When hexagonal CaYRh4Sn2 (space group #187) is calculated with r2SCAN, the reflectance at a wavelength of 450 nm is 51 %, the reflectance at a wavelength of 550 nm is 52 %, the reflectance at a wavelength of 633 nm is 59 % and the reflectance at a wavelength of 650 nm is 59 %.
We ran r2SCAN on trigonal Hf3CP2 (space group #164) and found that its wavelength of the dip in R(λ) is 540 nm and its dip reflectance is 34 %.
When Au2AlSn (space group R-3m) is calculated with r2SCAN, the occupation n_5d per Au atom is 9.6, the centroid of the occupied Au 5d PDOS (E_F = 0) is -5.00 eV, the occupation n_3p per Al atom is 2.2, the centroid of the occupied Al 3p PDOS (E_F = 0) is -4.28 eV, the occupation n_5s per Sn atom is 1.7 and the centroid of the occupied Sn 5s PDOS (E_F = 0) is -6.91 eV.
We ran r2SCAN on orthorhombic Cu2O(AsO4) (space group #58) and found that its bare plasma frequency ω_pl is 0.98 eV, its root-mean-square Fermi velocity is 1.17 ×10⁵ m/s, its resistivity–mean free path product (ρλ) is 63.6 ×10⁻¹⁶ Ω m², its lowest Drude plasma frequency is 0.74 eV, its plasma frequency along the direction where it is highest is 1.23 eV and its ρ × λ (best axis) is 40.4 ×10⁻¹⁶ Ω m².
When orthorhombic Ti3Ir2CuGaAl2 (space group #38) is calculated with r2SCAN, the N(E_F) is 0.27 per eV per atom.
We ran r2SCAN+rVV10 on monoclinic RhGe2Te2Se2 (space group #12) and found that its unscreened Drude plasma frequency ħω_p is 2.74 eV, its lowest bare plasma energy over all polarisations is 2.33 eV, its lowest plasmon frequency is 18.44 eV, its solar absorptance α_s (opaque) is 57 %, its visible light transmittance of a 10 nm film is 30 % and its spectral width of the hyperbolic regime is 0.00 eV.
When tetragonal CaMnC (space group #129) is calculated with r2SCAN+rVV10, the bare plasma frequency ω_pl is 2.30 eV, the root-mean-square Fermi velocity is 3.72 ×10⁵ m/s, the resistivity–mean free path product (ρλ) is 35.6 ×10⁻¹⁶ Ω m², the lowest Drude plasma frequency is 0.72 eV, the plasma frequency along the direction where it is highest is 2.77 eV and the ρ × λ (best axis) is 24.7 ×10⁻¹⁶ Ω m².
When monoclinic Sr2SiSe2S2 (space group #11) is calculated with r2SCAN+rVV10, the electric field gradient (EFG) V_zz at silicon nuclei is 0.27 ×10²¹ V/m², the electric field gradient asymmetry η at the silicon nucleus is 0.80, the electric field gradient (EFG) V_zz at selenium nuclei is 23.0 ×10²¹ V/m² and the electric field gradient asymmetry η at the selenium nucleus is 0.08.
We ran r2SCAN on cubic InTa4Se4S4 (space group #216) and found that its electric field gradient asymmetry η at the selenium nucleus is 0.00, its electric field gradient (EFG) V_zz at sulfur nuclei is -0.53 ×10²¹ V/m², its electric field gradient asymmetry η at the sulfur nucleus is 0.00, its S NQCC (absolute value) is 0.890 MHz and its S NQR frequency ν_NQR (highest line) is 0.445 MHz.
We ran r2SCAN on Sc8Cu2Al (space group C2/m) and found that its bare plasma frequency ω_pl is 1.53 eV, its root-mean-square Fermi velocity is 1.57 ×10⁵ m/s, its resistivity–mean free path product (ρλ) is 36.4 ×10⁻¹⁶ Ω m², its lowest Drude plasma frequency is 1.12 eV, its plasma frequency along the direction where it is highest is 2.06 eV and its ρ × λ (best axis) is 23.1 ×10⁻¹⁶ Ω m².
When CuInSn (space group F-43m) is calculated with HSE06, the calculated band gap E_g is 0.00 eV.
When C5H9Cl5MoNO2 (space group P21) is calculated with r2SCAN+rVV10, the occupation n_2p per C atom is 2.7, the normalized first moment of the occupied C 2p projected density of states about the VBM is -5.70 eV, the occupation n_2p per O atom is 4.4, the normalized first moment of the occupied O 2p projected density of states about the VBM is -4.78 eV, the occupation n_3p per Cl atom is 5.4 and the normalized first moment of the occupied Cl 3p projected density of states about the VBM is -2.78 eV.
We ran r2SCAN on tetragonal CaCuSF (space group #129) and found that its C11 is 163 GPa, its C12 is 38.6 GPa, its C13 is 57.4 GPa, its C33 is 116 GPa, its C44 is 41.4 GPa and its C66 is 30.7 GPa.
When Tutton salt K2Zn(SeO4)2·6H2O is calculated with r2SCAN, the electric field gradient (EFG) V_zz at potassium nuclei is 0.65 ×10²¹ V/m², the electric field gradient asymmetry η at the potassium nucleus is 0.85, the K NQCC (absolute value) is 0.951 MHz, the K NQR frequency ν_NQR (highest line) is 0.529 MHz, the electric field gradient (EFG) V_zz at zinc nuclei is -4.13 ×10²¹ V/m² and the electric field gradient asymmetry η at the zinc nucleus is 0.06.
When tetragonal Ti2Pt2Cu2ZnAl (space group #115) is calculated with r2SCAN, the real relative permittivity (n² − k²) at 633 nm is -0.20 and the ε″(633 nm) is 21.
When tetragonal LaNiIrGa2 (space group #129) is calculated with r2SCAN, the occupation n_5d per Ir atom is 8.0, the centroid of the occupied Ir 5d PDOS (E_F = 0) is -2.67 eV, the occupation n_4s per Ga atom is 1.2, the centroid of the occupied Ga 4s PDOS (E_F = 0) is -6.72 eV, the occupation n_4p per Ga atom is 2.2 and the centroid of the occupied Ga 4p PDOS (E_F = 0) is -3.03 eV.
We ran r2SCAN+rVV10 on Cs2AgGaCl6 (space group Fm-3m) and found that its formation enthalpy is -1.70 eV/atom.
We ran r2SCAN on monoclinic Ca2ZnAl6 (space group #12) and found that its worst-axis resistivity scaling figure of merit ρ_0 × λ is 21.4 ×10⁻¹⁶ Ω m².
We ran r2SCAN on rhombohedral Zr2VAl3 (space group #166) and found that its minimum Al–Al interatomic distance is 2.67 Å, its nearest-neighbour bond length d(V–Al) is 2.67 Å and its nearest-neighbour bond length d(Zr–Al) is 3.10 Å.
When cubic Li6HO(PO4) (space group #216) is calculated with HSE06, the calculated band gap E_g is 5.78 eV.
When monoclinic Sr2Rh2Ge (space group #15) is calculated with r2SCAN, the occupation n_4d per Rh atom is 8.7, the centroid of the occupied Rh 4d PDOS (E_F = 0) is -1.99 eV, the occupation n_4s per Ge atom is 1.6, the centroid of the occupied Ge 4s PDOS (E_F = 0) is -8.81 eV, the occupation n_4p per Ge atom is 3.0 and the centroid of the occupied Ge 4p PDOS (E_F = 0) is -3.11 eV.
We ran r2SCAN on tetragonal Mg2ZrIn4Sn (space group #139) and found that its atomic volume is 23.1 Å³ per atom.
When tetragonal YScZn2 (space group #123) is calculated with r2SCAN, the N(E_F) is 0.79 per eV per atom.
When tetragonal K4TlBr5 (space group #87) is calculated with r2SCAN with spin–orbit coupling, the spin-splitting energy ΔE (VB) is 0.00 meV, the k-linear spin-splitting coefficient of the valence band is 0.00 eV Å, the conduction-band spin splitting is 0.00 meV and the CB spin-splitting coefficient α is 0.00 eV Å.